Simulation summary

Compound  Space group  Case  Theory  Remark  Result
rock-salt NSc(001) slab  Fm3̄m, no. 225  15.7 Å thick film  PBE  -  average DOS within approximately ±0.2 eV of the Fermi level 0.016 states/eV per atom
IrCoNiSi6  I4mm  (100) surface, 5.8 Å film  revPBE  -  average DOS within approximately ±0.2 eV of the Fermi level 0.393 states/eV per atom
C1b CoMnSb(110) slab  -  8.2 Å thick film  PBE  -  average DOS within approximately ±0.2 eV of the Fermi level 0.942 states/eV per atom; degree of spin polarisation around E_F 53.94 %; largest local spin magnetic moment μ_spin 3.356 μB
Mg₂Y Laves phase(101̄0) slab  -  10.4 Å thick film  r²SCAN  -  average DOS within approximately ±0.2 eV of the Fermi level 1.018 states/eV per atom
CoHf₂Mn(110) slab  P4/mmm, no. 123  4.4 Å thick film  LDA  doubtful  average DOS within approximately ±0.2 eV of the Fermi level 1.746 states/eV per atom
hexagonal close-packed Zn(0001) slab  -  7.4 Å thick film  PBE  -  average DOS within approximately ±0.2 eV of the Fermi level 0.230 states/eV per atom
NaHg2  P6/mmm  (10-10) surface, 13.5 Å film  LDA  -  average DOS within approximately ±0.2 eV of the Fermi level 0.377 states/eV per atom
MoNb₃W₂  P3m1, no. 156  -  PBE  -  average DOS within approximately ±0.2 eV of the Fermi level 0.650 states/eV per atom